amorphous InGaZnO4, O atom (bonded to 2 Ga and 1 Zn; 3.25 Å from the defect) at an O vacancy with one H 2.2 Å away (charge -1; as H on metal; the missing O was bonded to 1 Ga and 2 Zn; the metals nearest to the vacant site are Zn at 1.6 Å, Ga at 1.7 Å, Zn at 1.7 Å, Zn at 2.7 Å and Zn at 3.3 Å); r2SCAN meta-GGA (remark: not checked against measurements; a learned potential made the glass; it may ionize in a larger cell; metals trap two of the electrons, and in HSE06 such forms are almost never as stable as charge +1; without the cell's charged background, about 0.2 eV higher per unit of positive charge; with the core hole its sign may differ); initial-state O 1s binding energy relative to the average for oxygen in the defect-free film: -0.34 eV; initial-state oxygen 1s core-electron binding energy minus that of the same atom without the defect: -0.37 eV
amorphous In-Ga-Zn-O (In:Ga:Zn = 3:2:1), O atom (bonded to 2 In, 1 Ga and 1 Zn; to 2 In and 1 Ga without the defect; 3.22 Å from the defect) at an O vacancy holding one H (charge +1; as H on metal; the missing O was bonded to 1 In, 1 Ga and 2 Zn; nearest metals Ga at 1.9 Å, Zn at 2.3 Å, In at 2.5 Å, Zn at 2.6 Å and Ga at 3.2 Å); r2SCAN meta-GGA (remark: not checked against measurements; a learned potential made the glass; includes a lasting rearrangement of the glass; without the cell's charged background, about 0.2 eV higher per unit of positive charge; with the core hole its sign may differ); initial-state O 1s binding energy relative to the average for oxygen in the defect-free film: 0.54 eV; initial-state oxygen 1s core-electron binding energy minus that of the same atom without the defect: 0.59 eV
amorphous Ga2O3, O atom (bonded to 3 Ga; 2.42 Å from the defect) at an O vacancy with one H 2.9 Å away (charge -1; as H on metal; the missing O was bonded to 3 Ga; the metals nearest to the vacant site are Ga at 1.3 Å, Ga at 1.6 Å, Ga at 2.6 Å, Ga at 3.5 Å and Ga at 3.5 Å); r2SCAN meta-GGA (remark: not checked against measurements; a learned potential made the glass; metals trap two of the electrons; without the cell's charged background, about 0.2 eV higher per unit of positive charge; with the core hole its sign may differ); initial-state O 1s binding energy relative to the average for oxygen in the defect-free film: -0.12 eV; initial-state oxygen 1s core-electron binding energy minus that of the same atom without the defect: 0.04 eV
amorphous GaZnO_x (Ga/Zn = 2/1), O atom (neighbours Ga at 1.89 Å (which has 4 O), Ga at 1.90 Å (4 O), Ga at 2.00 Å (5 O)), pristine structure from quench run 7; r2SCAN meta-GGA (remark: not checked against measurements; a learned potential made the glass); initial-state O 1s binding energy relative to the average for oxygen in the defect-free film: 0.81 eV
amorphous In-Ga-Zn-O (In:Ga:Zn = 1:3:6), O atom (bonded to 1 In, 1 Ga and 2 Zn; 3.37 Å from the defect) at interstitial H (charge +1; as a hydroxyl; nearest metals Ga at 2.4 Å, Zn at 2.6 Å, Zn at 2.6 Å, Ga at 2.8 Å and Zn at 3.1 Å); r2SCAN meta-GGA (remark: not checked against measurements; a learned potential made the glass; without the cell's charged background, about 0.2 eV higher per unit of positive charge; with the core hole its sign may differ); initial-state O 1s binding energy relative to the average for oxygen in the defect-free film: 0.35 eV; initial-state oxygen 1s core-electron binding energy minus that of the same atom without the defect: 0.20 eV
amorphous In-Ga-Zn-O (In:Ga:Zn = 1:4:1), O atom (bonded to 2 Ga and 1 Zn; to 2 Ga and 2 Zn without the defect; 1.90 Å from the defect) at an O vacancy holding two H (charge +2; as one H on metal and a hydroxyl; the missing O was bonded to 1 In, 1 Ga and 1 Zn; nearest metals Ga at 2.1 Å, Zn at 2.2 Å, In at 2.7 Å, Ga at 2.8 Å and Zn at 3.1 Å); r2SCAN meta-GGA (remark: not checked against measurements; a learned potential made the glass; without the cell's charged background, about 0.2 eV higher per unit of positive charge; with the core hole its sign may differ); initial-state O 1s binding energy relative to the average for oxygen in the defect-free film: 0.41 eV; initial-state oxygen 1s core-electron binding energy minus that of the same atom without the defect: 0.07 eV
amorphous In-Ga-Zn-O (In:Ga:Zn = 1:3:2), O atom (bonded to 2 Ga and 1 Zn; 3.76 Å from the defect) at interstitial H (charge -1; as a hydroxyl; nearest metals Ga at 2.4 Å, Ga at 2.7 Å, Ga at 2.7 Å, Zn at 2.7 Å and Zn at 2.7 Å); r2SCAN meta-GGA (remark: not checked against measurements; a learned potential made the glass; metals trap two of the electrons, and in HSE06 such forms are almost never as stable as charge +1; includes a lasting rearrangement of the glass; without the cell's charged background, about 0.2 eV higher per unit of positive charge; with the core hole its sign may differ); initial-state O 1s binding energy relative to the average for oxygen in the defect-free film: 0.08 eV; initial-state oxygen 1s core-electron binding energy minus that of the same atom without the defect: -0.05 eV
amorphous In-Ga-Zn oxide (In:Ga:Zn = 2:3:1), O atom (bonded to 1 In and 2 Ga; 2.74 Å from the defect) (the lower in shift of 2 such) at interstitial H (charge -1; as H on metal; nearest metals In at 1.9 Å, In at 2.0 Å, Ga at 3.0 Å, Ga at 3.2 Å and In at 3.4 Å); r2SCAN meta-GGA (remark: not checked against measurements; a learned potential made the glass; the structure isn't a minimum in HSE06; usually not the lowest form at this charge; without the cell's charged background, about 0.2 eV higher per unit of positive charge; with the core hole its sign may differ); initial-state O 1s binding energy relative to the average for oxygen in the defect-free film: -0.05 eV; initial-state oxygen 1s core-electron binding energy minus that of the same atom without the defect: -0.07 eV